DFT results

compound	system	functional	remark	result
t-HfO2:Er (P42/nmc) with 6.25% Er on the cation sublattice and 1.56% charge-compensating V_O on the O sublattice	lattice-matched to the polar phase's (001) plane under 0% biaxial strain, own minimum-energy orientation, cation disorder from a single Hf30Er2O63 SQS	r2SCAN+rVV10	the tetragonal cell is distorted, and is tetragonal only on average	effective CN of Er 7.4; d_mean(Er), bond length 2.307 angstrom; effective CN of Hf 6.5; d_mean(Hf), bond length 2.129 angstrom; effective CN of O 3.3; d_mean(O), bond length 2.138 angstrom
anatase TiO2 co-doped with 1 Er substituting for Ti and 1 interstitial H per 8 formula units	space group Cm, lowest-energy configuration sampled, fully relaxed at zero pressure	r2SCAN+rVV10	not checked against measurements	effective coordination number (ECN) of erbium 5.8; greatest distance of any Er atom from its ideal site 0.05 angstrom; greatest distance of any O atom from its ideal site 0.75 angstrom; average bond length at the H sites 0.972 angstrom; minimum H bond distance d_min 0.972 angstrom; effective coordination number (ECN) of hydrogen 1